Computed values

Formula  Case  Theory  Remark  ¹⁷O quadrupolar coupling constant C_Q [MHz]
low-density non-crystalline InGaZnO<sub>4</sub> (mass density 5.24 g/cm³)  O atom (bonded to 2 In, 1 Ga and 1 Zn at 1.88 to 2.21 Å), melt-quench model no. 3, without defects  HSE06 on r2SCAN geometries  such values missed their lab check; a learned potential made the glass  3.01